Simulation summary

PBEsol on r2SCAN geometries predicts that Pd diffusion via vacancies in Mo2C (space group Pbcn) (on the Mo site, paired with a V_Mo, axes a < c < b) (remark: the same calculation in r2SCAN missed its lab check) has an activation energy of diffusion at a fixed vacancy concentration of 2.52 eV.
CCSD(T)//ωB97X-D3(BJ) gives the gas-phase abstraction Nb(CH3)3Cl2 + SiCl3 → Nb(CH3)3Cl + SiCl4 (remark: the same calculation in ωB97M-V missed its lab check on transition metals' reaction enthalpies) a reaction enthalpy at 298 K of -77.3 kJ/mol.
DFT (r2SCAN) gives an O atom (bonded to 3 Ga at 1.82 to 1.89 Å) (the higher in coupling of 2 such) in non-crystalline In-Ga oxide of metal composition In:Ga = 1:5 (non-defective cell, melt-quench realization 8) (remark: such values missed their lab check; a learned potential made the glass) a quadrupole coupling C_Q of ¹⁷O of 6.07 MHz and a field-gradient asymmetry η of 0.19.
DFT (r2SCAN) predicts that a Si dangling bond (backed by three Si, a centre of the Pb family) near the interface of SiO2 on Si(001) (0.9 Å into the Si from interface 1, total charge 0, reaction: Si• + H2 → Si-H + H) (remark: one path at one site in one model; the same calculation in HSE06 missed its lab check) has a reaction energy from separated reactants to separated products of 1.17 eV.
DD-PBE0 predicts that Cl on O's site in amorphous In-Ga-Zn oxide (In:Ga:Zn = 3:1:1) (at an O site originally bonded to Ga at 1.85 Å, Ga at 1.95 Å, In at 2.16 Å) (remark: a learned potential made the glass; not checked against measurements; one site in one model) has a Fermi level, counted upwards from the conduction band minimum, at which the ion takes two electrons and parts into a neutral O vacancy and a distant ion (charge +1) of 0.88 eV.
PBEsol on r2SCAN geometries gives the N primary knock-on atom (PKA) in GaN (space group P63mc) (wurtzite, coordinated by 4 Ga, 192-atom supercell at 0 K, recoil direction about 3° from [10-10] and 59° from the direction to a bonded neighbor, impact parameter 0.5 Å with the Ga atom 3.7 Å ahead, single trajectory at a recoil energy of 20.6 eV) (remark: not checked against measurements) a potential energy over the perfect crystal's (at the trajectory's highest frame) of 15.47 eV.
r2SCAN on r2SCAN+rVV10 geometries predicts that 2H-MoTe2 (P63/mmc) with V on 2% of the Mo sites (2.6×10²⁰ cm⁻³) (bulk layered crystal, periodic array of neutral dopants, at the undoped r2SCAN+rVV10 lattice, no spin-orbit coupling) (remark: the same calculation in HSE06 missed its lab check) has a calculated change in the band gap (undoped host with as many holes in jellium) of 0.003 eV.
r2SCAN+rVV10 gives HCl adsorbed at 4.1 nm⁻² on hydroxylated bixbyite Y2O3(111) bearing 3.1 bridge-bonded OH per nm² (1.94 nm² supercell) (remark: a rebuilt layer, which a real surface needn't reach) a mean Bader charge before the modification (lifted surface O bonded to 1 H of the added atoms) of -1.35 e and a mean Bader charge after the modification (lifted surface O bonded to 1 H of the added atoms) of -1.20 e.
BEEF-vdW on rev-vdW-DF2 geometries predicts that an ordered monolayer of the aminosilane C8H21NSi (O-H* + R-SiMe2(NMe2) → O-SiMe2R* + HNMe2, R = butyl) on hydroxylated wurtzite ZnO(0001), with 5.6 bridging OH per nm² (2-molecule cell, 2.22 molecules/nm²) (remark: not checked against measurements; the polar slab has an unscreened field) has a reaction energy per molecule (from the uncoated surface and the gas, negative if favourable) of -0.98 eV.
RPBE predicts that diffusion of the Si vacancy along the coincidence interface of tetragonal MoSi2(110) with N-terminated wurtzite AlN(000-1) (coincidence-site match of 4:9 surface cells, θ = 0.1°, AlN strain -2.8%, -3.1%) (remark: the same calculation in r2SCAN missed its lab check; an idealized interface) has a migration barrier in the easiest direction minus the bulk's, plus the segregation energy of -0.33 eV.
DD-PBE0 + transition-state theory with r2SCAN prefactors predicts that interstitial O in amorphous Ga-Zn oxide (Ga:Zn = 1:1) (mean over sites) (remark: a learned potential made the glass; not checked against measurements; a lower hop is often missed; leaves out hops that are too fast for the theory, which lowers the mean) has a log10 of the lowest-barrier hop's rate per second (charge -2, the spare oxide ion moves on, at 100 °C) of 0.5, a log10 of the lowest-barrier hop's rate per second (charge -2, the spare oxide ion moves on, at 250 °C) of 4.0 and a log10 of the lowest-barrier hop's rate per second (charge -2, the spare oxide ion moves on, at 400 °C) of 6.0.
RPBE on r2SCAN geometries gives one impact of a neutral 25 eV Kr atom on initially bare Si(100), with buckled dimers (p(2×2)), after adding 13.5 F per nm² (incident along the normal, aimed at a point 0.1 Å from the highest Si atom, on a line that passes 1.30 Å from F 0.8 Å above the top and 1.50 Å from F 0.6 Å above the top, slab at 0 K) (remark: not checked against measurements; the slab is thin for this impact; one trajectory, not a mean) a lasting energy change (of the relaxed slab and whatever left it, at rest, over the untouched slab and the free projectile) of 3.98 eV.
ωB97M-V//ωB97X-D3(BJ) predicts that gaseous Co(NH2)(cod) (name: amido(1,5-cyclooctadiene)cobalt) (remark: not checked against measurements; spin-contaminated) has an adiabatic electron affinity of 0.39 eV and an anion vertical detachment energy of 0.62 eV.
r2SCAN-D4/SMD//B3LYP-D4 gives Al–Sb bond oxidation in Al(OH)2(H2O)-SbH2 (AlSb cluster model) by aqueous H2O2 (1 M etchant, +3 explicit H2O, multi-step oxidation) (remark: this method missed its lab check; the change with temperature is unreliable; the metal has fewer neighbors than in many solids, so may react far more easily than its film; the metal may hold too few waters; ωB97M-V's barriers on metals are below measured ones) a log10 of the Eyring rate per bond in s⁻¹ (80 °C, 1 mol/L of etchant) of 9.6.
HSE06 on r2SCAN+rVV10 geometries gives Se-for-anion substituted P42/nmc Hf0.5Zr0.5O2, 3.12% of the anion sites (unstressed, disorder represented by a single Hf16Zr16O62Se2 quasirandom cell) (remark: not checked against measurements; the tetragonal cell is distorted, and is tetragonal only on average) a highest filled level relative to the polar Pca21 phase's (aligned at the anions) of -0.43 eV and a lowest empty level relative to the polar Pca21 phase's (aligned at the anions) of 0.01 eV.
DFT (r2SCAN) gives V_O with added N near the a-ZrO2/a-Al2O3 interface (within non-crystalline Al2O3, 0.1 Å from interface no. 1) (remark: one site in one model; includes a wider rearrangement of the stack; a lower structure may be missing; the passivant doesn't stay bonded at the defect; an unsure charge correction; its depth differs with its charge; not checked against measurements) a binding energy (positive if bound) relative to a free N atom (Fermi level at the VBM of amorphous ZrO2) of 2.77 eV.
harmonic transition-state theory on optB88-vdW//rev-vdW-DF2 predicts that the elementary step NH3* → NH2* + H* on the Ru(10-15) surface precovered by 1.2 chd nm⁻² (1.69 nm² cell, chd: 1,3-cyclohexadiene) (remark: the same calculation in rev-vdW-DF2 missed its lab check on clean surfaces' barriers) has a log10 of the forward rate constant in s⁻¹ (200 °C) of 3.0, a log10 of the forward rate constant in s⁻¹ (300 °C) of 4.6, a log10 of the forward rate constant in s⁻¹ (400 °C) of 5.7 and a log10 of the backward rate constant in s⁻¹ (300 °C, per site at unit coverages) of -0.9.
CCSD(T)//ωB97X-D3(BJ) predicts that the gas-phase formation of ZnH2 and C2H6 from ZnH(C2H5) and H2 by protonolysis has a reaction enthalpy at 298 K of -30.3 kJ/mol.
DFT (r2SCAN) predicts that the 90 O atoms in non-crystalline In-Zn oxide of metal composition In:Zn = 1:1 (non-defective cell, melt-quench realization 7) (remark: not checked against measurements; a learned potential made the glass) has a standard deviation over atoms of the initial-state O 1s shift of 0.28 eV, a lowest initial-state O 1s binding-energy shift (relative to their mean) of -0.64 eV and a highest initial-state O 1s binding-energy shift (relative to their mean) of 0.75 eV.
DFT (r2SCAN) gives diffusion of the pair of substitutional C and a vacancy on Si sites along the (101) twin boundary in MnP-type NiSi (remark: not checked against measurements) a segregation energy from the same defect in bulk NiSi (negative if bound) of -0.24 eV.
DFT (PBEsol) predicts that orthorhombic (oIII, Pca2_1) Hf0.5Zr0.5O2 with 3.12% of its oxygen sites left vacant without charge compensation ((001) layer under equibiaxial strain of -2%, one Hf16Zr16O62 special quasi-random cell, domain-wall-free switching through Pbcm with oxygen displaced across the cation layers) (remark: the same calculation in r2SCAN+rVV10 missed its lab check; real films switch at far lower fields) has an intrinsic coercive field from the path's steepest slope (forward) of 18.3 MV/cm and an intrinsic coercive field from the path's steepest slope (backward) of 18.0 MV/cm.
harmonic transition-state theory on r2SCAN+rVV10//rev-vdW-DF2 predicts that the loss of one F atom from adsorbed PFO to the Rh(100) surface, leaving PO* and F* (remark: the same calculation in rev-vdW-DF2 missed its lab check on barriers) has a log10 of the forward rate constant in s⁻¹ (200 °C) of 1.3, a log10 of the forward rate constant in s⁻¹ (300 °C) of 3.4, a log10 of the forward rate constant in s⁻¹ (400 °C) of 4.9 and a log10 of the backward rate constant in s⁻¹ (300 °C, per site at unit coverages) of 2.7.
rev-vdW-DF2 predicts that HF adsorbed on Ru/Si-terminated CsCl-type RuSi(110) precovered with 12.3 F per nm² (0.97 nm² cell) (remark: the surface itself rearranges; the layer rearranges into a lower form than its reference; the layer has a lower arrangement that the search missed; may include a further rebuilding of the surface) has a F-H bond length within the adsorbate of 0.95 Å.
G0W0@ωB97X-D3(BJ)//ωB97X-D3(BJ) gives gaseous CFClI2 (name: chlorofluorodiiodomethane) a binding energy of occupied level 1 (counted from the highest, with levels of like energy grouped) of 9.7 eV, a binding energy of occupied level 2 (counted from the highest, with levels of like energy grouped) of 10.1 eV, a binding energy of occupied level 3 (counted from the highest, with levels of like energy grouped) of 10.5 eV, a binding energy of occupied level 4 (counted from the highest, with levels of like energy grouped) of 10.9 eV, a binding energy of occupied level 5 (counted from the highest, with levels of like energy grouped) of 11.4 eV and a binding energy of occupied level 6 (counted from the highest, with levels of like energy grouped) of 12.7 eV.